{"formula": "gas-phase reaction SiCl(CH3)3 + Si(OH)2(OSiH3)2 → Si(CH3)3(OSi(OH)(OSiH3)2) + HCl", "case": "second reactant: a molecular model of a geminal silanol; surface modeled: silica", "xc": "PW6B95-D3(BJ)//ωB97X-D3(BJ)", "remark": "not checked against measurements", "activation enthalpy at 298 K (from separated reactants, singlet path) [kJ/mol]": 90.1}
{"formula": "In3AlAs4", "sg": "P-43m, no. 215", "case": "P_As defect, an ordered alloy, with the pure elements as reservoirs", "xc": "rev-vdW-DF2 with HSE06 band edges", "remark": "not checked against measurements", "formation energy with Fermi level in mid gap [eV]": -0.09, "most stable charge with Fermi level in mid gap [e]": 0.00}